Within PBEsol, Co diffusion along the Σ11 (113)[1-10] symmetric tilt grain boundary in fcc Cu (remark: the same calculation in r2SCAN missed its lab check) is found to have a migration barrier of the pair of substitutional Co and a vacancy on Cu sites (along [1-10]) of 0.53 eV, a migration barrier of the pair of substitutional Co and a vacancy on Cu sites (along [33-2]) of 0.90 eV, a migration barrier of the Co interstitial or interstitialcy (along [1-10]) of 0.71 eV and a migration barrier of the Co interstitial or interstitialcy (along [33-2]) of 0.77 eV.